DFT results

With SCAN+rVV10, we obtain for Sn3NO4F3 (R3) a calculated band gap of 2.10 eV.

Calculations on trigonal Re3S5Se (P3m1, No. 156) with TM yield a calculated band gap of 0.00 eV.

With DFT (PBEsol), we obtain for MgTe (P63/mmc) (at 4 GPa) a calculated band gap of 0.67 eV. In the lab, MgTe (phase not stated) at ambient pressure shows a band gap of 3.5 eV (approximate value).

With HSEsol, we obtain for CdI2-type HfS2 a calculated band gap of 1.87 eV. In the lab, HfS2 (P-3m1) shows a band gap of 1.9 eV.